DFT results

GGA-PBEsol gives CaWO4 (P2/c) (+1.6% biaxial strain in the (100) plane) an energy relative to the unstrained cell of 3.192 meV/atom and a mean in-plane stress, positive in tension of 2.474 GPa.
r²SCAN predicts that Ga4AlAsP4 (R3m) has a formation energy of -0.6 eV/atom.
r²SCAN predicts that AlB2P2Sb (P3m1) (on the lattice of GaB2P2Sb) has a lowest optical phonon at the zone centre (negative if imaginary) of 100.8 cm⁻¹.
GGA-PBEsol gives Ti3VCN3 (R3m) a lowest optical phonon at the zone centre (negative if imaginary) of 163.0 cm⁻¹, a resistivity from phonons at 300 K (in the basal plane) of 39.02 μΩ cm, a resistivity from phonons at 300 K (along c) of 51.87 μΩ cm, an electron-phonon coupling constant λ of 0.957 and an electrons' mean free path at 300 K of 2.835 nm.
GGA-PBEsol gives K2CaGeO4 (I-4, no. 82) an electron effective mass of 0.44 m_e.
optB86b-vdW predicts that ZrTi2Se6 (R-3) (+4.5% biaxial strain in the (0001) plane) has a density of states within about 0.2 eV of the Fermi level of 0.419 states/eV per atom.
GGA-PBEsol gives CsRbGeCl4 (I4mm, no. 107) (+2% uniaxial strain along [110]) an energy relative to the unstrained cell of 0.848 meV/atom and a uniaxial stress, positive in tension of 0.424 GPa.
HSE gives ordered Mo0.125W0.875 (P4/mmm, no. 123) a theoretical band gap of 0.0 eV.
GGA-PBEsol gives La2TeSeH2 (P-6m2, no. 187) (remark: without LO-TO splitting) a highest zone-center phonon of 983 cm-1.
GGA-PBEsol gives Nb2Ni3Co (R-3m, no. 166) a bulk modulus of 241 GPa.
r2SCAN+D4 predicts that ordered LaMg0.5Cd0.5 (P4/mmm, no. 123) has a density of states within about 0.2 eV of the Fermi level of 1.063 states/eV per atom and a mean Fermi velocity of 2.901 10⁵ m/s.
HISS gives Ba2SeH2 (I4/mmm, no. 139) (+1% biaxial strain in the (100) plane, other dimensions held) (remark: without LO-TO splitting) a highest zone-center phonon of 866 cm-1.
DD-r2SCANH gives RbKPdBr4 (Pmmm, no. 47) a theoretical band gap of 4.5 eV.
BEEF-vdW gives HfZr2Se3Te3 (Cm, no. 8) a density of states within about 0.2 eV of the Fermi level of 0.203 states/eV per atom.
optB88-vdW predicts that InB3Sb2As2 (Amm2, no. 38) has a density of states within about 0.2 eV of the Fermi level of 0.187 states/eV per atom.
GGA-PBEsol gives ordered Cu2HgSi0.5Ge0.5S4 (Pm, no. 6) a bulk modulus of 81 GPa.
r2SCAN+D3(BJ) gives SrZnO2 (P3_121, no. 152) a lowest optical phonon at the zone centre (negative if imaginary) of 46.17 cm⁻¹, a mean electronic relative permittivity of 3.638, a long-wavelength refractive index (mean over directions) of 1.907 and a birefringence (extraordinary less ordinary index) of 0.005.
GGA-PBEsol predicts that V2CN (P-6m2, no. 187) (remark: without LO-TO splitting) has a highest zone-center phonon of 723 cm-1.
GGA-PBEsol predicts that Hg2Zn2Se3Te (Cm) (+1.2% biaxial strain in the (001) plane) has a volume of 27 Å³/atom.
HISS+SOC gives ScPtAl (P-62m, no. 189) a density of states within about 0.2 eV of the Fermi level of 0.483 states/eV per atom.
PET-MAD-S 1.6 (machine-learned potential) predicts that PdAg2F6 (P-31m, no. 162) has a formation energy of -1.4 eV/atom.
SevenNet-l3i5 (machine-learned potential) predicts that Gd2ScInO (P4/mmm) (remark: not the ground state) has a lowest optical phonon at the zone centre (negative if imaginary) of 33.20 cm⁻¹.
r²SCAN predicts that Ni3Pb (Pm-3m, no. 221) (on the lattice of Pt3Pb) (remark: without LO-TO splitting) has a highest zone-center phonon of 110 cm-1.
PET-OMAD-S (machine-learned potential) predicts that LaPd2Ga (R-3m, no. 166) (remark: without LO-TO splitting) has a highest zone-center phonon of 182 cm-1.